DFT results

formula; case; theory; remark; result
amorphous In-Ga-Zn oxide (In:Ga:Zn = 5:1:6); "Zn atom (bonded to 3 O; to 4 O without the defect; 1.68 Å from the defect) at an O vacancy (charge 0; the missing O was bonded to 2 In and 2 Zn; nearest metals In at 1.7 Å, Zn at 1.7 Å, In at 2.4 Å, Zn at 2.7 Å and Zn at 3.1 Å)"; r2SCAN; "such values missed their lab check; a learned potential made the glass"; "quadrupole coupling C_Q of ⁶⁷Zn 29.3 MHz; field-gradient asymmetry η 0.24"
amorphous gallium zinc oxide with an atomic Ga:Zn ratio of 1:2; Zn atom (bonded to 4 O at 1.89 to 2.05 Å), quenched structure 7, no defects; LAK on r2SCAN geometries; "such values missed their lab check; a learned potential made the glass"; quadrupole coupling C_Q of ⁶⁷Zn 21.1 MHz
amorphous indium zinc oxide with an atomic In:Zn ratio of 1:2; "Zn atom (bonded to 4 O; 3.14 Å from the defect) at an O vacancy holding one H (charge +1; as H on metal; the missing O was bonded to 4 Zn; nearest metals Zn at 1.9 Å, Zn at 1.9 Å, Zn at 2.4 Å, Zn at 3.1 Å and Zn at 3.2 Å)"; r2SCAN; "such values missed their lab check; a learned potential made the glass"; "quadrupole coupling C_Q of ⁶⁷Zn 19.8 MHz; field-gradient asymmetry η 0.79"
amorphous indium zinc oxide with an atomic In:Zn ratio of 1:3; "Zn atom (bonded to 4 O; 3.13 Å from the defect) at interstitial H (charge -1; as H on metal; nearest metals Zn at 1.5 Å, Zn at 1.8 Å, Zn at 2.1 Å, Zn at 2.7 Å and Zn at 3.1 Å)"; r2SCAN; "such values missed their lab check; a learned potential made the glass; usually not the lowest form at this charge"; "quadrupole coupling C_Q of ⁶⁷Zn -15.0 MHz; field-gradient asymmetry η 0.78"
amorphous gallium zinc oxide with an atomic Ga:Zn ratio of 1:5; "Zn atom (bonded to 4 O; 3.06 Å from the defect) at interstitial H (charge +1; as a hydroxyl; nearest metals Zn at 2.3 Å, Zn at 2.3 Å, Zn at 2.5 Å, Zn at 2.6 Å and Zn at 2.6 Å)"; LAK on r2SCAN geometries; "such values missed their lab check; a learned potential made the glass"; quadrupole coupling C_Q of ⁶⁷Zn 16.1 MHz
amorphous indium zinc oxide with an atomic In:Zn ratio of 1:5; "Zn atom (bonded to 4 O; 1.92 Å from the defect) at an O vacancy (charge 0; the missing O was bonded to 2 In and 2 Zn; nearest metals In at 1.7 Å, Zn at 1.9 Å, Zn at 2.1 Å, In at 2.9 Å and Zn at 3.2 Å)"; r2SCAN; "such values missed their lab check; a learned potential made the glass; it may ionize in a larger cell"; "quadrupole coupling C_Q of ⁶⁷Zn 21.9 MHz; field-gradient asymmetry η 0.13"
amorphous Ga-Zn oxide (Ga:Zn = 1:1); "Zn atom (bonded to 4 O; 3.11 Å from the defect) at an O vacancy (charge +2; the missing O was bonded to 2 Ga and 1 Zn; nearest metals Zn at 1.5 Å, Ga at 2.1 Å, Ga at 2.9 Å, Zn at 3.1 Å and Ga at 3.3 Å)"; LAK on r2SCAN geometries; "such values missed their lab check; a learned potential made the glass; includes a lasting rearrangement of the glass"; quadrupole coupling C_Q of ⁶⁷Zn 19.4 MHz
amorphous indium zinc oxide with an atomic In:Zn ratio of 1:1; Zn atom (bonded to 4 O at 1.93 to 2.08 Å), quenched structure 5, no defects; LAK on r2SCAN geometries; "such values missed their lab check; a learned potential made the glass"; quadrupole coupling C_Q of ⁶⁷Zn -17.5 MHz
amorphous InGaZnO_x (In/Ga/Zn molar ratio 1/1/4); "Zn atom (bonded to 4 O; 3.91 Å from the defect) at an O vacancy (charge 0; the missing O was bonded to 4 Zn; nearest metals Zn at 1.6 Å, Zn at 1.7 Å, Zn at 1.8 Å, Zn at 1.8 Å and Ga at 3.5 Å)"; r2SCAN; "such values missed their lab check; a learned potential made the glass"; "quadrupole coupling C_Q of ⁶⁷Zn 12.0 MHz; field-gradient asymmetry η 0.46"
amorphous Ga-Zn oxide (Ga:Zn = 2:1); "Zn atom (bonded to 4 O; 3.98 Å from the defect) at an O vacancy (charge 0; the missing O was bonded to 3 Ga; nearest metals Ga at 1.3 Å, Ga at 1.8 Å, Ga at 2.9 Å, Zn at 3.4 Å and Ga at 3.5 Å)"; HSE06 on r2SCAN geometries; "such values missed their lab check; a learned potential made the glass; includes a lasting rearrangement of the glass; the sign means little, as η is near 1"; quadrupole coupling C_Q of ⁶⁷Zn -24.9 MHz
amorphous gallium zinc oxide with an atomic Ga:Zn ratio of 5:1; Zn atom (bonded to 4 O at 1.93 to 2.09 Å), quenched structure 7, no defects; LAK on r2SCAN geometries; "such values missed their lab check; a learned potential made the glass"; quadrupole coupling C_Q of ⁶⁷Zn 23.6 MHz
amorphous InGaZnO_x (In/Ga/Zn molar ratio 2/1/3); "Zn atom (bonded to 3 O; to 4 O without the defect; 1.48 Å from the defect) at an O vacancy (charge 0; the missing O was bonded to 1 Ga and 2 Zn; nearest metals Ga at 1.4 Å, Zn at 1.5 Å, Zn at 2.1 Å, Zn at 3.1 Å and In at 3.5 Å)"; HSE06 on r2SCAN geometries; "such values missed their lab check; a learned potential made the glass; the sign means little, as η is near 1"; quadrupole coupling C_Q of ⁶⁷Zn -19.2 MHz
amorphous In-Ga-Zn oxide (In:Ga:Zn = 3:1:1); "Zn atom (bonded to 5 O; to 4 O without the defect; 3.52 Å from the defect) at an O vacancy (charge +2; the missing O was bonded to 3 In; nearest metals In at 2.4 Å, In at 2.5 Å, In at 3.0 Å, Zn at 3.1 Å and In at 3.2 Å)"; HSE06 on r2SCAN geometries; "such values missed their lab check; a learned potential made the glass"; quadrupole coupling C_Q of ⁶⁷Zn 16.1 MHz
a-InGaZnO₄ (cooling rate 270 K/ps); "Zn atom (bonded to 4 O; 2.30 Å from the defect) at interstitial H (charge +1; as a hydroxyl; nearest metals Zn at 2.3 Å, Zn at 2.5 Å, Ga at 2.7 Å, Ga at 3.0 Å and In at 3.0 Å)"; r2SCAN; "such values missed their lab check; a learned potential made the glass"; "quadrupole coupling C_Q of ⁶⁷Zn 26.3 MHz; field-gradient asymmetry η 0.21"
amorphous InGaZnO_x (In/Ga/Zn molar ratio 1/3/2); "Zn atom (bonded to 5 O; to 4 O without the defect; 3.53 Å from the defect) at an O vacancy holding one H (charge +1; as H on metal; the missing O was bonded to 2 Ga and 1 Zn; nearest metals Ga at 1.8 Å, Zn at 2.0 Å, Ga at 2.8 Å, Zn at 3.3 Å and Ga at 3.5 Å)"; HSE06 on r2SCAN geometries; "such values missed their lab check; a learned potential made the glass; includes a lasting rearrangement of the glass"; quadrupole coupling C_Q of ⁶⁷Zn -17.7 MHz
amorphous InGaZnO_x (In/Ga/Zn molar ratio 3/2/1); Zn atom (bonded to 5 O at 1.99 to 2.27 Å), quenched structure 3, no defects; r2SCAN with semicore states; "such values missed their lab check; a learned potential made the glass"; quadrupole coupling C_Q of ⁶⁷Zn 7.5 MHz
amorphous In-Ga-Zn oxide (In:Ga:Zn = 1:3:6); "Zn atom (bonded to 5 O; 3.48 Å from the defect) at interstitial H (charge +1; as a hydroxyl; nearest metals Ga at 2.5 Å, Zn at 2.6 Å, In at 3.0 Å, Zn at 3.0 Å and Zn at 3.1 Å)"; r2SCAN; "such values missed their lab check; a learned potential made the glass"; "quadrupole coupling C_Q of ⁶⁷Zn 18.6 MHz; field-gradient asymmetry η 0.40"